DFT results

r²SCAN run on CrNi4Cu (P4/mmm) finished: field gradient Vzz (Cr) = -1.50 ×10²¹ V/m², field gradient's asymmetry (Cr) = 0.00, quadrupole coupling size (Cr) = 5.45 MHz, highest NQR line (Cr) = 2.73 MHz, field gradient Vzz (Cu) = -0.32 ×10²¹ V/m², field gradient's asymmetry (Cu) = 0.16
r2SCAN+rVV10 run on Tl2CuCdBr6 (I4/m) finished: energy above hull = 47 meV/atom, cohesive energy = 2.69 eV/atom, density = 6.10 g/cm³, formation energy with spin-orbit coupling = -0.748 eV/atom
r²SCAN run on Mg5ZrRh6 (Cmmm) finished: nearest neighbours (Mg–Rh) = 2.67 Å, nearest neighbours (Zr–Rh) = 2.69 Å
r2SCAN+U run on FrVO(PO4) (P2_12_12_1, #19) finished: energy of formation = -2.54 eV per atom
r²SCAN run on AcPd4Al (Cmmm, #65) finished: nearest neighbours (Pd–Al) = 2.61 Å, nearest neighbours (Ac–Pd) = 3.04 Å
r²SCAN run on ScCr2B6 (Immm) finished: energy of formation = -0.50 eV per atom
HSE run on KSrFeBr5 (C2/c, #15) finished: sizes of the largest moments within atomic spheres (Fe) = 3.56 μB
r²SCAN run on RbAg3Ca4F12 (Im-3, #204) finished: mean Bader basin volume (Rb) = 23.2 Å³, mean Bader basin volume (Ag) = 21.4 Å³, mean Bader basin volume (Ca) = 11.4 Å³, mean Bader basin volume (F) = 15.2 Å³
r²SCAN run on KNaBeH4 (P6_3, #173) finished: field gradient Vzz (K) = -1.69 ×10²¹ V/m², field gradient's asymmetry (K) = 0.00, quadrupole coupling size (K) = 2.47 MHz, highest NQR line (K) = 1.23 MHz, field gradient Vzz (Na) = 0.99 ×10²¹ V/m², field gradient's asymmetry (Na) = 0.00
r²SCAN run on Rb4MgCdSn2 (C2/m, #12) finished: field gradient Vzz (Rb) = -2.39 ×10²¹ V/m², field gradient's asymmetry (Rb) = 0.40, quadrupole coupling size (Rb) = 7.73 MHz, highest NQR line (Rb) = 3.96 MHz, field gradient Vzz (Mg) = -4.09 ×10²¹ V/m², field gradient's asymmetry (Mg) = 0.15
r2SCAN+rVV10 run on Rb2Sc2Sb2S (I4/mmm, #139) finished: volume = 31.6 Å³ per atom
r²SCAN run on RbPbNbO4 (P2_1/m, #11) finished: distance to the next valence band = 0.01 eV
r2SCAN+rVV10 run on Cs2LiBiBr6 (Fm-3m, #225) finished: band centre from the valence band top (filled shells, Br 4p) = -1.34 eV
r²SCAN run on Ca3Co4As4 (I-43m, #217) finished: field gradient Vzz (Ca) = -5.81 ×10²¹ V/m², field gradient's asymmetry (Ca) = 0.00, quadrupole coupling size (Ca) = 5.73 MHz, highest NQR line (Ca) = 1.23 MHz, field gradient Vzz (Co) = 0.52 ×10²¹ V/m², field gradient's asymmetry (Co) = 0.00
r2SCAN+U run on Ca6MoO8 (I4/mmm) finished: shear modulus = 72.2 GPa, Young's modulus = 178 GPa, Poisson ratio = 0.23, density = 3.63 g/cm³, hydrostatic bulk modulus = 111 GPa, universal anisotropy index = 0.05
r²SCAN run on Sc4CSe2S (P2/m, #10) finished: interband ε2 (3 eV) = 6.2, interband ε2 (5 eV) = 10
r²SCAN run on Zr3CBi (Cmcm) finished: resistivity times mean free path along worst axis = 35.0 ×10⁻¹⁶ Ω m²
r2SCAN+rVV10 run on SbBr3 (Pnma) finished: electron mass (along b) = 0.64 m_e, electron mass (along c) = 1.2 m_e, electron mass (along a) = 1.8 m_e
r²SCAN run on La3Ga2Al9 (Immm, #71) finished: electrons per atom (filled shells, La 5d) = 2.4, band centre from the Fermi level (filled shells, La 5d) = -2.44 eV, electrons per atom (filled shells, La 4f) = 0.2, band centre from the Fermi level (filled shells, La 4f) = -1.54 eV, electrons per atom (filled shells, Ga 4s) = 1.1, band centre from the Fermi level (filled shells, Ga 4s) = -6.58 eV
r²SCAN run on HfZrTiNi2Pd2As4 (Pm, #6) finished: nearest neighbours (Ni–As) = 2.34 Å, nearest neighbours (Pd–As) = 2.49 Å, nearest neighbours (Hf–As) = 2.58 Å, nearest neighbours (Ti–As) = 2.65 Å, nearest neighbours (Zr–As) = 2.68 Å
r2SCAN+rVV10 run on Li2ThCl8 (C2/m) finished: mean Bader charge (Li) = 0.90 e, mean Bader charge (Th) = 2.62 e, mean Bader charge (Cl) = -0.55 e
r²SCAN run on Pd6GaSn (P4/mmm, #123) finished: electrons per atom (filled shells, Pd 4d) = 9.3, band centre from the Fermi level (filled shells, Pd 4d) = -2.65 eV, electrons per atom (filled shells, Ga 4s) = 1.2, band centre from the Fermi level (filled shells, Ga 4s) = -6.30 eV, electrons per atom (filled shells, Ga 4p) = 1.9, band centre from the Fermi level (filled shells, Ga 4p) = -3.78 eV
r²SCAN run on RbCr(SeO4)2 (P-3) finished: energy above hull = 0.0 meV/atom, cohesive energy = 3.98 eV/atom, density = 3.84 g/cm³
HSE run on La3AmO7 (Cmcm, #63) finished: theoretical band gap = 2.53 eV